Calculated properties

FeCoSb6 [C2/m]; DFT-r2SCAN; DOS at E<sub>F</sub>: 0.052 per eV per atom
LiAlAs2O7 [C2]; DFT-r2SCAN; stiffness coefficient c<sub>11</sub>: 191 GPa; stiffness coefficient c<sub>12</sub>: 66.3 GPa; stiffness coefficient c<sub>13</sub>: 92.3 GPa; stiffness coefficient c<sub>22</sub>: 191 GPa; stiffness coefficient c<sub>23</sub>: 76.8 GPa; stiffness coefficient c<sub>33</sub>: 251 GPa
Zr4PtN2 [Cmcm]; DFT-r2SCAN; formation enthalpy: -1.50 eV atom⁻¹
C13H15F3N2OS [P21]; DFT-HSE06; calculated minimum direct band gap: 4.98 eV; calculated electronic band gap E<sub>g</sub> with SOC included: 4.95 eV
Ca<sub>3</sub>PtSn<sub>3</sub>Bi<sub>2</sub> [P-62m]; r2SCAN+rVV10; real permittivity ε′ at 633 nm: 3.7; ε″(633 nm): 17
(C<sub>10</sub>H<sub>6</sub>)(C<sub>8</sub>H<sub>4</sub>N<sub>2</sub>) [P-1]; r2SCAN + spin-orbit coupling; valence-band spin splitting: 0.00 meV; valence-band spin-splitting strength α<sub>v</sub>: 0.00 eV Å; spin splitting Δ<sub>CB</sub>: 0.00 meV; coefficient α of the linear-in-k spin splitting in the conduction band: 0.00 eV Å
Ni<sub>3</sub>Co<sub>3</sub>Se<sub>8</sub> [R-3m]; DFT-r2SCAN; net spin moment: 0.00 μB/atom
low-temperature monoclinic BaBiO<sub>3</sub> [P2<sub>1</sub>/c]; DFT-r2SCAN; occupation n_5p per Ba atom: 5.9; occupied Ba 5p band centre relative to the VBM: -11.94 eV; occupation n_6s per Bi atom: 1.4; occupied Bi 6s band centre relative to the VBM: -8.96 eV; occupation n_6p per Bi atom: 1.2; occupied Bi 6p band centre relative to the VBM: -4.73 eV
Pd12Ag6Se [R-3]; DFT-r2SCAN; N_4d(E<sub>F</sub>) of Pd in states/(eV·Pd atom): 1.00; N_4d(E<sub>F</sub>) of Ag in states/(eV·Ag atom): 0.091; N_4p(E<sub>F</sub>) of Se in states/(eV·Se atom): 0.65
Ta2CoB2 [P4/mbm]; DFT-r2SCAN; mean Bader atomic volume of tantalum: 12.2 Å³; mean Bader atomic volume of cobalt: 11.6 Å³; mean Bader atomic volume of boron: 9.9 Å³
Hf2NbIr [P4/mmm]; DFT-r2SCAN; unscreened plasma frequency: 4.77 eV; r.m.s. Fermi speed: 4.18 ×10⁵ m/s; λ × ρ<sub>0</sub>: 10.1 ×10⁻¹⁶ Ω m²; minimum plasma energy ħω_p: 3.30 eV; max. plasma freq.: 5.36 eV; ρλ product along the best axis: 8.10 ×10⁻¹⁶ Ω m²
ThB<sub>12</sub> [Fm-3m]; DFT-r2SCAN; reflectivity at 450 nm: 40 %; reflectivity at 550 nm: 47 %; reflectivity at 633 nm: 29 %; reflectivity at 650 nm: 26 %
Zr<sub>2</sub>TiPd<sub>4</sub>As<sub>4</sub> [Pm]; DFT-r2SCAN; stiffness coefficient c<sub>44</sub>: 59.7 GPa; stiffness coefficient c<sub>55</sub>: 52.4 GPa; stiffness coefficient c<sub>66</sub>: 69.4 GPa; stiffness coefficient c<sub>15</sub>: 5.7 GPa; stiffness coefficient c<sub>25</sub>: -2.7 GPa; stiffness coefficient c<sub>35</sub>: 6.6 GPa
Sc<sub>4</sub>RuGa<sub>3</sub> [P4/mmm]; DFT-r2SCAN; calculated E<sub>g</sub>: 0.00 eV
BaThSb<sub>2</sub> [R-3m]; DFT-HSE06; calculated minimum direct band gap: 0.81 eV; calculated electronic band gap E<sub>g</sub> with SOC included: 0.00 eV
Y<sub>3</sub>Pd<sub>8</sub>Zn [R3m]; DFT-r2SCAN; free-carrier plasma energy without interband screening: 3.16 eV; minimum unscreened plasma energy over polarizations: 3.10 eV; energy of the lowest-lying plasmon: 9.66 eV; absorptance averaged over the solar spectrum in the opaque limit: 41 %; light transmittance τ<sub>v</sub> of a 10 nm layer: 20 %; energy width ΔE of the hyperbolic window: 0.00 eV